Si: silicon with 2 O and 2 P added, and 2 Si removed, in charge state +1, structure 7f4775 / r2SCAN meta-GGA / energy from the start: -2.66 eV